First-principles data

Ru2Ir in P-6m2 by HSE (remark: without LO-TO splitting) → highest Γ-point phonon frequency 267 cm⁻¹
Li2PbGeSe3S in Cm by r²SCAN → E_f -0.9 eV/atom
La2OS2 in Ibam by DFT-LDA → E_f -2.8 eV/atom
zirconium monotelluride (ZrTe) in P-6m2, under biaxial strain of +2.4% in the (10-10) plane by DFT-LDA (remark: without LO-TO splitting) → highest Γ-point phonon frequency 202 cm⁻¹
FrYSe2 in R-3m, +1.6% axial strain in the [11-20] direction by PET-MAD-S 1.6 (machine-learned potential) (remark: without LO-TO splitting) → highest Γ-point phonon frequency 186 cm⁻¹
Ba2GeSe4 in P21/m by r²SCAN → mean electronic dielectric constant ε_∞ 5.332, long-wavelength index of refraction (isotropic average) 2.309
MgFeF6 in R-3, under biaxial strain of +1.6% in the (0001) plane by r²SCAN+rVV10 → net magnetization 0.5 μB per atom
In3GaAlAs5 in Cm by HSE → mean atomic volume 26 Å³/atom
Y3Sc2InN6 in C2/m, +1.2% axial strain in the [010] direction by HSE → computed band gap E_g 1.7 eV
SrYAuSTe2 in Cmcm by r²SCAN → E_f -1.5 eV/atom
Sc4S in R-3m, P = 2 GPa by HSE (remark: without LO-TO splitting) → highest Γ-point phonon frequency 353 cm⁻¹
lutetium tantalate (LuTaO4) in I41/a by GGA-PBEsol (remark: doubtful: two programs disagree under PBEsol) → E_f -3.3 eV/atom
RuCuAl2 in Cmmm by GGA-PBEsol → electron-phonon resistivity at 300 K 13 μΩ-cm
Mg6Te5S in P31m by TPSS (remark: doubtful: it includes the strain energy of another functional's geometry) → formation energy referenced to the P63mc phases of MgTe and MgS 14.56 meV per atom
Sn4AsI2Br3 in C2/m by r²SCAN → mean atomic volume 35 Å³/atom
In3GaN2As2 in Cm by r²SCAN → a-axis lattice constant 12.38 Å, cell length b 3.850 Å, lattice parameter c 6.743 Å, mass density 6.195 g/cm3, avg. NN distance r_NN 2.199 Å, β angle of the conventional unit cell 99.13 °